Calculated properties

Compound & Symmetry & Case & Theory & Remark & Result \\
\hline
YCoRhB2C & I-4m2 & - & r²SCAN & - & volume 11 Å³/atom \\
2H-molybdenum(IV) selenide & - & Pd incorporated on the Mo sublattice, 1 in 8 & PET-OMat-S+D3(BJ) (machine-learned potential) & - & substitution energy 3.1 eV \\
(110) WGeAs surface & #12 & 12.1 Å film & HISS+SOC & - & work function 5.1 eV \\
BaVAsO6 & P312 & (11-20) surface, 5.0 Å film & HISS & doubtful: it includes the strain energy of another functional's geometry & surface energy 0.1 J/m2 \\